Simulation summary

rev-vdW-DF2 gives the band of the Si-H stretch of SiH2 bonded to two Si (2 modes per cell) at the reacting site after the step Si2H6(g) → Si2H5* + H* (at the two atoms of one dimer (bare Si and bare Si)) on clean Si(001)-2×1 (2.4 nm² cell) (remark: the product may have lower forms) an intensity-weighted average harmonic wavenumber of 2110 cm-1.